Simulation summary

At the r2SCAN level, the Ge recoil in ordered Si0.5Ge0.5 (F-43m, no. 216) (struck atom bonded to 4 Si, 17.2 eV transferred, single event, 144 atoms per cell, 0 K, initial momentum along [0.32 -0.48 1], 26° off the direction to a bonded atom, Si lying 2.2 Å downrange at a lateral offset of 1.1 Å) (remark: not checked against measurements) shows an energy stored in the relaxed damage of 7.02 eV.

According to r2SCAN+rVV10, a gain peak (mostly the antisymmetric deformation of CH3 bonded to Si) in the infrared difference spectrum (after less before, reacting groups only, field normal to the surface, 20 cm-1 line width) of the step N-H* + SiMe3Cl → N-SiMe2Cl* + CH4 on β-Si3N4(0001) with 6.0 NH2/nm² and 6.0 NH/nm² (1.5 nm² per periodic cell) (remark: such values missed their lab check in r2SCAN+rVV10; the product may have lower forms) has a harmonic wavenumber of 1446 cm-1.

At the LAK on r2SCAN geometries level, an O atom (bonded to 1 Ga and 2 Zn; 2.45 Å from the defect) at an O vacancy holding one H (charge -1; as H on metal; the missing O was bonded to 1 Ga and 3 Zn; nearest metals Zn at 2.0 Å, Ga at 2.0 Å, In at 2.1 Å, Zn at 2.8 Å and Ga at 2.9 Å) in amorphous InGaZnO4 generated with a cooling rate of 3 K/ps (remark: such values missed their lab check; a learned potential made the glass; metals trap two of the electrons, and in HSE06 such forms are almost never as stable as charge +1) shows a quadrupole coupling C_Q of ¹⁷O of 4.34 MHz.

At the PBE0-D3(BJ)//ωB97X-D3(BJ) level, dissociative electron attachment to gas-phase ZrH2F yielding ZrH2⁻ + F (remark: not checked against measurements) shows a thermochemical threshold energy at 0 K of 6.13 eV.

According to RPBE ΔSCF on r2SCAN+rVV10 geometries, a C atom (in C4H13NSi2; bonded to 3 H and Si; one of 4 alike) of reacted SiMe3(NHSiMe3) (split into C4H13NSi2 (on Ir) and 2 × CH3 (on Ir)) on Ir(111) (clean surface) (areal coverage of 0.98 per square nanometer) (remark: not checked against measurements; other products may be lower; a charge-transfer final state, so the main line may lie higher) has a core-level C 1s binding-energy shift (relative to C bonded to 3 H and Si in gaseous SiMe3(NHSiMe3), after adding the adsorbate-free surface's work function) of -0.15 eV.

At the optB88-vdW//rev-vdW-DF2 level, the surface step CH2CHCH2O* + O* → CH2CHCHO* + OH* on the (111) face of rhodium (remark: not checked against measurements) shows a reaction energy (each species adsorbed separately) of -0.34 eV.

According to transition-state theory on rev-vdW-DF2//r2SCAN+rVV10, the reaction [C3H9O3Si]* + HfCp(NMe2)3 → NMe2* + [C3H9O3Si]Hf(C5H5)(NMe2)2* (HfCp(NMe2)3 = (cyclopentadienyl)tris(dimethylamido)hafnium) at a full inhibitor layer of trimethoxy(phenyl)silane (bound by SiPh(OMe)3 → SiC9H13O3* + ½ H2; 1.3 per nm²) on bare W(110) slab (1.48 nm² periodic slab, gas held at 10 Pa) (remark: not checked against measurements; with estimated vibrations) has a log10 of the rate constant of the reaction from the adsorbed state in s⁻¹ (250 °C) of -15.0.

According to PBEsol on r2SCAN geometries, W migration by the vacancy mechanism in NiSi (Pnma) (on Ni's site, paired with a vacancy of Ni, axes b < a < c) (remark: not checked against measurements) has a solute-vacancy binding energy (positive if they attract) of 0.10 eV.

According to transition-state theory on ωB97M-V//r2SCAN+rVV10, the reaction O-H* + Ru(tmm)(CO)3 → O-Ru(CO)3(tmm·H)* (Ru(tmm)(CO)3 = tricarbonyl(trimethylenemethane)ruthenium) at a full inhibitor layer of (dimethylamino)trimethylsilane (bound by SiMe3(NMe2) + H* → SiC3H9* + C2H7N; 2.8 per nm²), less one molecule per cell, on amorphous SiO2 surface bearing 4.1 OH groups per nm² (1.45 nm² periodic slab, gas held at 10 Pa) (remark: not checked against measurements; one patch of a glass that a learned potential made; the product can fall back, so it assumes a further step that takes 1 s; the slab has a lower form; with estimated vibrations) has a log10 of the net rate per site in s⁻¹, ignoring competing reactions (150 °C) of -13.2, a log10 of the net rate per site in s⁻¹, ignoring competing reactions (250 °C) of -12.0 and a log10 of the net rate per site in s⁻¹, ignoring competing reactions (350 °C) of -12.3.

According to harmonic transition-state theory on rev-vdW-DF2, the reaction Mo((CH3)3CNH)((CH3)3CN)(NH3)* → Mo((CH3)3CNH2)((CH3)3CN)(NH2)* on Mo/N-terminated β-Mo2N(001) (remark: this method missed its lab check on barriers; the program warned about an electronic state; further bonds break past the saddle) has a log10 of the forward rate constant in s⁻¹ (200 °C) of 1.3, a log10 of the forward rate constant in s⁻¹ (300 °C) of 3.3, a log10 of the forward rate constant in s⁻¹ (400 °C) of 4.7 and a log10 of the backward rate constant in s⁻¹ (300 °C) of 4.1.

At the HSE06 level, O in an interstitial position paired with a substitutional Pt dopant in diamond cubic Si (Fd-3m, no. 227) (charge +1, spin 1/2, about Cs symmetry, nucleus: Si with 3 Si at 2.36 to 2.39 Å and 1 Pt at 2.37 Å, 2.37 Å from the atom with the most spin, mean of 2 alike) (remark: probably depends on the cell's size; the isotropic part lacks core polarization) shows a principal ²⁹Si hyperfine value (smallest in size) of -2.39 MHz, a principal ²⁹Si hyperfine value (middle in size) of -3.65 MHz and a principal ²⁹Si hyperfine value (largest in size) of -31.2 MHz.

According to transition-state theory on ωB97M-V//r2SCAN+rVV10, the reaction O-H* + WF6 → O-WF5* + HF on amorphous HfO2 surface bearing 6.7 OH groups per nm² (1.19 nm² periodic slab, gas held at 10 Pa) (remark: r2SCAN+rVV10 missed its lab check on sticking probabilities; a higher saddle may lie on the way; a lower path may exist; includes a rearrangement of the surface; one patch of a glass that a learned potential made) has a Arrhenius activation energy of the reaction from the adsorbed state (250 °C) of 1.21 eV and a log10 of the rate constant of the reaction from the adsorbed state in s⁻¹ (250 °C) of 1.2.

According to r2SCAN, an O atom (bonded to 3 In and 1 Zn; 2.82 Å from the defect) at an O vacancy holding two H (charge 0; as two H on metals; the missing O was bonded to 1 In, 1 Ga and 2 Zn; nearest metals In at 1.9 Å, Ga at 2.0 Å, Zn at 2.1 Å, Zn at 2.2 Å and Zn at 3.6 Å) in a-InGaZnO (In:Ga:Zn = 2:1:1) (remark: such values missed their lab check; a learned potential made the glass) has a quadrupole coupling C_Q of ¹⁷O of -2.04 MHz and a field-gradient asymmetry η of 0.27.

At the DD-PBE0 on r2SCAN+rVV10 geometries level, the anatase modification of TiO2 ((112) epitaxial film at a biaxial misfit strain of +1%, C2/c phase) (remark: not checked against measurements) shows a calculated band gap of 3.48 eV.

According to scalar-relativistic r2SCAN, an isolated pair of neutral C and N atoms (lowest electronic state found, classical scattering by the repulsive part of the potential, C striking N at rest, by laboratory energy) (remark: not checked against measurements) has a nuclear stopping cross section (at 186 eV) of 105 eV Å², a nuclear stopping cross section (at 557 eV) of 161 eV Å², a nuclear stopping cross section (at 1857 eV) of 188 eV Å² and a nuclear stopping cross section (at 5572 eV) of 184 eV Å².

At the DD-RSH-CAM level, Mo on the Ba site in tetragonal perovskite BaTiO3 (remark: the perfect host is probably unstable at 0 K) shows an emission width at 300 K (electron capture at charge +4) of 0.79 eV.